DFT results

Formula & Space group & Case & Method & Remark & Total (electronic + ionic) dielectric constant \\
\hline
ordered AlP$_{0.2}$As$_{0.8}$ & No. 160 & - & PBEsol & - & 11.3 \\
Y2HfGeO7 & Cm & +1.6% uniaxial strain along [010] & PBEsol & - & 10.1 \\
Ba2SnTiO6 & Fm-3m & -1% biaxial strain in the (001) plane & PBE & - & 35.3 \\
ordered Sc$_{0.25}$In$_{0.25}$Al$_{0.5}$N & No. 82 & +1.2% strain applied along the [001] axis & PBEsol & - & 10.9 \\
chalcopyrite magnesium silicon diphosphide & - & (001) plane strained biaxially by -1.5% & PBE & - & 11.0 \\
ordered Ga$_{0.5}$Al$_{0.5}$N & No. 156 & +1% strain applied along the [11$\bar{2}$0] axis & PBEsol & - & 9.5 \\
hexagonal InGaO$_3$ & - & - & PBEsol & - & 12.6 \\
thallous fluoride & No. 216 & - & PBE & - & 8.5 \\
sulvanite-type copper tantalum sulfide & - & - & PBEsol & - & 6.7 \\
calcium hydride iodide & No. 194 & - & PBE & - & 13.2 \\
Sc3InAlN5 & Cm & - & PBEsol & - & 43.5 \\
InAl$_2$B$_2$N$_5$ & No. 160 & - & PBEsol & doubtful & 13.9 \\